Compound	Case	Method	Remark	Molecular E_ads, negative for exothermic adsorption [eV]
a-SiO2 with a surface OH coverage of 4.1 per nm²	bis(ethylcyclopentadienyl)ruthenium adsorbed on a full inhibitor layer of butyl(dimethylamino)dimethylsilane (bound by SiMe2(nBu)(NMe2) + H* → SiC6H15* + C2H7N; 2.1 per nm²), less one molecule per cell,, cell footprint 1.45 nm²	HSE06-D3(BJ)//r2SCAN+rVV10	not checked against measurements; one patch of a glass that a learned potential made; the slab has a lower form	-1.17